r²SCAN+U gives rhombohedral Al7VO12 in R3 a calculated band gap of 1.8 eV.
r2SCAN meta-GGA gives the (210) surface of PbIr2S4 in Fd-3m (remark: perhaps lowered by a distortion) a surface energy of 0.6 J/m2.
HSE06 hybrid DFT predicts that Ga2SiO5 in Pnma has an energy of formation of -2.3 eV/atom.
r²SCAN+rVV10 predicts that trigonal ScMgBi2 in P-3m1 has a calculated band gap of 0.0 eV.
r2SCAN meta-GGA predicts that triclinic Ga(OH)2F in P-1 has a density-of-states mass of the electrons of 0.42 mₑ, a density-of-states mass of the holes of 12.66 mₑ, an electrons' least distance to the next band, among the states near their edge of 4.22 eV, an electron mass in the lightest direction of 0.41 mₑ, an electron mass in the heaviest direction of 0.44 mₑ and a distance from the electrons' edge to the other spin's of 0.00 eV.
the study of adsorption in BEEF-vdW (on RPBE's structures) gives a (112)-oriented surface of tetragonal OsRh15As8 in P-42m (slab: large) a spread of the adsorption energy of H over BEEF-vdW's ensemble of 0.12 eV, a spread of the adsorption energy of S over BEEF-vdW's ensemble of 0.15 eV and a spread of the adsorption energy of H less that of S over BEEF-vdW's ensemble of 0.05 eV.
r2SCAN meta-GGA predicts that the (11-20) surface of InAlS3 in P61 has a surface energy of 0.5 J/m2.
r2SCAN meta-GGA gives Sm5Pt2Bi in I4/mcm a density of 10.17 g/cm³, an energy above competing phases of 13 meV/atom and a states at Fermi level of 0.79 per eV per atom.
r2SCAN meta-GGA predicts that a (11-1)-oriented surface of monoclinic Ga2Si2O7 in C2/c has a surface energy of 0.9 J/m2.
the study of doping limits (r²SCAN, against HSE06's band edges) gives tetragonal ZnAu2O4 in I4_1/amd a p-type doping limit above the valence-band top of 0.08 eV and a n-type doping limit below the conduction-band bottom of 0.41 eV.
r2SCAN meta-GGA gives a (116)-oriented surface of tetragonal PdAu6Cd in I4/mmm a surface energy of 1.0 J/m2.
r²SCAN+rVV10 gives K2Rh3Te6 in C2/m a volume of 30 Å³/atom.
r²SCAN+rVV10 gives orthorhombic HoErReB6 in Pbam a volume of 11 Å³/atom.
r²SCAN+rVV10 gives cadmium telluride a density of 5.75 g/cm³ and a cohesive energy of 2.43 eV/atom. Experiment gives CdTe (F-43m) a density of 5.86 g/cm³ (cubic) and a cohesive energy of 2.15 eV per atom (ZnS type, atomization enthalpy at 298 K, thermochemical cycle).
r2SCAN meta-GGA gives a (310)-oriented surface of tetragonal Sm5NiBi2 in I4/mcm a surface energy of 0.9 J/m2.
HSE06 hybrid DFT gives orthorhombic Tb7BiO12 in Pcca (remark: 4f levels left out) a calculated band gap of 3.7 eV.
r2SCAN meta-GGA gives tetragonal Sc3TaFe8 in P-4m2 a density of 7.42 g/cm³, an energy above competing phases of -15 meV/atom, a cohesive energy of 4.94 eV/atom and a states at Fermi level of 0.35 per eV per atom.
r2SCAN meta-GGA gives Nb4GeB4 in Immm a volume of 12 Å³/atom.
DD-r²SCANH with spin-orbit coupling predicts that Ag2CdSnS4 in I-4 has an excess of the least direct gap over the band gap by DD-r2SCANH of 0.00 eV.
r2SCAN meta-GGA predicts that rhombohedral Ba6Ca6Mg(CO3)13 in R3 has an electronic permittivity by r2SCAN of 2.75.
r2SCAN meta-GGA predicts that a (110)-oriented surface of orthorhombic K2PdAs2S5 in Cmcm has a surface energy of 0.1 J/m2.
the study of doping limits (r²SCAN+rVV10, against HSE06's band edges) predicts that half-Heusler HfPtSn has a p-type doping limit above the valence-band top of -0.74 eV and a n-type doping limit below the conduction-band bottom of -0.42 eV.
r²SCAN+rVV10 gives orthorhombic Cs3VSe4 in Pnma a net moment of 0.0 μB/atom.
r2SCAN meta-GGA gives the (01-1) surface of La5Al3Ti3O18 in P-1 a surface energy of 1.3 J/m2.
r2SCAN meta-GGA predicts that rhombohedral Nd12ScMg45 in R3m has a density of 3.18 g/cm³, an energy above competing phases of 31 meV/atom and a states at Fermi level of 0.73 per eV per atom.
r2SCAN meta-GGA gives Ba3Ta2O7 in I4/mmm an energy of formation of -3.1 eV/atom.
r2SCAN meta-GGA predicts that the (210) surface of La7YAl8O24 in Pm-3m (remark: may be polar) has a surface energy of 2.1 J/m2.
r2SCAN meta-GGA gives NaYMnO4 in Pbcm a volume of 12 Å³/atom.
r2SCAN meta-GGA gives orthorhombic BaSrNdAlSe5 in Fmmm a density of 5.35 g/cm³ and an energy above competing phases of 47 meV/atom.
r2SCAN meta-GGA predicts that tetragonal Ta2W2As in I4/mmm has a density of 16.20 g/cm³, an energy above competing phases of 317 meV/atom, a cohesive energy of 6.95 eV/atom and a states at Fermi level of 0.76 per eV per atom.
HSE06 hybrid DFT predicts that triclinic AgVP2Se6 in P1 has a calculated band gap of 1.5 eV.
HSE06 hybrid DFT predicts that orthorhombic BaYCuSe3 in Pnma has a calculated least direct gap of 1.62 eV.